Calculated properties

[PET-MAD-S 1.6 (machine-learned potential)] Cu2Au3 in C2/m, (001)-oriented surface, 4.5 Å thick film: surface energy = 1.3 J/m2 [experiment: Cu0.4Au0.6 (alloy): mean surface energy 0.91 J/m² (1123 K)]
[HSE03] AgBa2SbO6 in I4/m, (100)-oriented surface, 5.6 Å thick film (remark: doubtful: it includes the strain energy of another functional's geometry): surface energy = 0.8 J/m2
[WC] ordered Sr0.8Ca0.2O in I4/m, (001)-oriented surface, 10.1 Å thick film (remark: doubtful: it includes the strain energy of another functional's geometry): surface energy = 0.7 J/m2
[HSE06 hybrid DFT] Co6TaGe6 in P6/mmm, (10-11)-oriented surface, 7.5 Å thick film (remark: doubtful: it includes the strain energy of another functional's geometry): surface energy = 1.8 J/m2